* Ti2CN (No. 166), single hafnium impurity atom: r²SCAN E_sol(Hf_Ti) -1.79 eV, solution energy of Hf on the Ti site at saturation 0.43 eV, relaxation volume of Hf on the Ti site 5.2 Å3